Formula	System	Method	Remark	Thermochemical threshold at 0 K [eV]
the gas-phase dissociative electron attachment e⁻ + La(OH)3 → La(OH)2⁻ + OH	-	B2GP-PLYP-D3(BJ)//ωB97X-D3(BJ)	not checked against measurements	4.57
fragmentation of gaseous WF5(NH2) into WF5 and NH2⁻ upon electron capture	-	r2SCAN-D4//ωB97X-D3(BJ)	not checked against measurements	3.01
gas-phase dissociative ionization e⁻ + Te(vinyl)2 → Te(vinyl)⁺ + C2H3 + 2 e⁻	-	CCSD(T)//ωB97X-D3(BJ)	not checked against measurements	10.87
the gas-phase dissociative electron attachment e⁻ + SiFBr2I → SiBr2I⁻ + F	-	B2GP-PLYP-D3(BJ)//ωB97X-D3(BJ)	not checked against measurements	3.13
gas-phase dissociative ionization e⁻ + BCl(NMe2) → BCl⁺ + NMe2 + 2 e⁻	-	PBE0-D3(BJ)//ωB97X-D3(BJ)	not checked against measurements	13.59
gas-phase ion-pair formation e⁻ + MnMe(CO) → MnMe⁻ + CO⁺ + e⁻	-	ωB97M-V//ωB97X-D3(BJ)	not checked against measurements; a structure keeps a stray imaginary mode	13.97
gas-phase dissociative ionization e⁻ + BH2Et → BH2 + C2H5⁺ + 2 e⁻	-	B2GP-PLYP-D3(BJ)//ωB97X-D3(BJ)	not checked against measurements	12.33
gas-phase reaction e + Fe(CO)3(PH3) → CO⁺ + Fe(CO)2(PH3) + 2e	-	B2GP-PLYP-D3(BJ)//ωB97X-D3(BJ)	not checked against measurements; the double hybrid and the other functionals disagree; a ground state's spin is unsure; spin-contaminated; an electronic state is unsure	16.31
the gas-phase dissociative ionization e⁻ + TiCl(OMe)2 → Ti(OMe)2 + Cl⁺ + 2 e⁻	-	ωB97M-V//ωB97X-D3(BJ)	not checked against measurements	17.88
P⁻ formation from gaseous P(CF3) by electron attachment with loss of neutral CF3	-	ωB97M-V//ωB97X-D3(BJ)	not checked against measurements	1.94
reaction CBr3(g) + e⁻ → CBr2⁺(g) + Br⁻(g) + e⁻	-	PBE0-D3(BJ)//ωB97X-D3(BJ)	not checked against measurements	7.89
gas-phase dissociative ionization e⁻ + Hf(NMe2) → Hf⁺ + NMe2 + 2 e⁻	-	B2GP-PLYP-D3(BJ)//ωB97X-D3(BJ)	not checked against measurements; an atom's spin-orbit lowering may be too small	10.53
gas-phase dissociative ionization e⁻ + GaH2(OtBu) → GaH2 + OtBu⁺ (rearranged) + 2 e⁻	-	PBE0-D3(BJ)//ωB97X-D3(BJ)	not checked against measurements	9.79
gas-phase dissociative ionization e⁻ + GaF3(thf) → GaF2(thf)⁺ + F + 2 e⁻	thf: tetrahydrofuran	B2GP-PLYP-D3(BJ)//ωB97X-D3(BJ)	not checked against measurements	12.33
gas-phase dissociative electron attachment e⁻ + FeCp(NH2) → FeCp⁻ + NH2	-	B2GP-PLYP-D3(BJ)//ωB97X-D3(BJ)	not checked against measurements	2.94
loss of Cl⁻ from WCl(NH2) on gas-phase electron attachment to leave neutral W(NH2)	-	r2SCAN-D4//ωB97X-D3(BJ)	not checked against measurements; a ground state's spin is unsure	1.44
the gas-phase dissociative ionization e⁻ + Ir(EtCp)(C2H4) → Ir(EtCp)⁺ + C2H4 + 2 e⁻	-	ωB97M-V//ωB97X-D3(BJ)	not checked against measurements	9.13
the gas-phase dissociative electron attachment e⁻ + MoCp2(OH) → MoCp(OH)⁻ + Cp	-	r2SCAN-D4//ωB97X-D3(BJ)	not checked against measurements	2.83
gas-phase dissociative electron attachment e⁻ + SiMeBr → SiBr⁻ + CH3	-	r2SCAN-D4//ωB97X-D3(BJ)	not checked against measurements	1.37
gas-phase ion-pair formation e⁻ + BMeCl → BCl⁻ + CH3⁺ + e⁻	-	CCSD(T)//ωB97X-D3(BJ)	not checked against measurements	12.54
the gas-phase dissociative electron attachment e⁻ + W(iPr)Cl5 → WCl5 + iPr⁻	-	PBE0-D3(BJ)//ωB97X-D3(BJ)	not checked against measurements	1.17
gas-phase dissociative ionization e⁻ + GaMe(OSiMe3) → GaMe⁺ + OSiMe3 + 2 e⁻	-	B2GP-PLYP-D3(BJ)//ωB97X-D3(BJ)	not checked against measurements	11.00
gas-phase dissociative ionization e⁻ + EtSH → C2H5⁺ + SH + 2 e⁻	parent molecule: ethanethiol	PBE0-D3(BJ)//ωB97X-D3(BJ)	not checked against measurements	11.22
the gas-phase dissociative electron attachment e⁻ + SiH2Br → SiHBr⁻ + H	-	r2SCAN-D4//ωB97X-D3(BJ)	not checked against measurements	1.23